First-principles data

Task: estimate the DFT (LDA) result for the (010) facet of Ga6P2As3Sb [No. 8] (12.0 Å film).
Answer: conduction band minimum below the vacuum level 4.0 eV

Task: estimate the DFT-PBEsol result for the (110) facet of Pd-Cu-Zn-Al compound PdCuZnAl [No. 99] (6.4 Å film).
Answer: γ_surf 1.3 J m⁻²

Q: What does BLYP give for Cl incorporated on the S sublattice in magnesium silver tin sulfide (MgAg2SnS4) [No. 111] (1 in 16)?
A: The net spin magnetisation per cell is 0.967 Bohr magnetons and the maximum spin magnetic moment on a single atom is 0.285 Bohr magnetons.

Task: estimate the PET-MAD-S 1.6 (machine-learned potential) result for Pb incorporated on the Ag sublattice (16-fold site) in Au-Ag compound Au7Ag6 [No. 166] (1 in 24).
Answer: substitution energy -0.1 eV